Crystal	Case	Method	Remark	Result
polar o-phase (Pca21) Hf0.5Zr0.5O2 (001) film with 12 layers of metal ions and vacuum on both sides	polar c axis, layer-by-layer Hf/Zr ordering, OH⁻ and H⁺ adsorbed on the positive and negative faces respectively, each at 1 per 26 Å²	r2SCAN+rVV10	not checked against measurements	mean bond length of O bound to 2 cations (at the polarization's negative face) 2.01 Å; mean Bader charge of O bound to 2 cations (at the polarization's negative face) -1.24 e; mean bond length of O bound to 3 cations (at the polarization's negative face) 2.17 Å; mean Bader charge of O bound to 3 cations (at the polarization's negative face) -1.35 e; mean bond length of OH bound to 2 cations (at the polarization's negative face) 2.18 Å; mean Bader charge of OH bound to 2 cations (at the polarization's negative face) -0.68 e
free-standing ZrO2 slab (parent phase: antipolar orthorhombic Pbca, orientation: (201), cation layers: 7)	indices based on a 10.1 × 5.3 × 5.1 Å unit cell, bare surfaces	r2SCAN+rVV10	not checked against measurements	mean bond length of O bound to 2 cations (at the surface) 2.06 Å; mean Bader charge of O bound to 2 cations (at the surface) -1.33 e; mean bond length of O bound to 3 cations (at the surface) 2.14 Å; mean Bader charge of O bound to 3 cations (at the surface) -1.32 e
polar o-phase (Pca21) HfO2 (011) film with 8 layers of metal ions and vacuum on both sides	polar direction c, strained +3% along both in-plane directions, compensating ions added per 39 Å² cell: 1 OH⁻ on the positive side, 1 H⁺ on the negative side	r2SCAN+rVV10	not checked against measurements	mean bond length of O bound to 2 cations (at the polarization's positive face) 1.99 Å; mean Bader charge of O bound to 2 cations (at the polarization's positive face) -1.25 e; mean bond length of O bound to 3 cations (at the polarization's positive face) 2.12 Å; mean Bader charge of O bound to 3 cations (at the polarization's positive face) -1.30 e; mean bond length of OH bound to 1 cation (at the polarization's positive face) 1.93 Å; mean Bader charge of OH bound to 1 cation (at the polarization's positive face) -0.63 e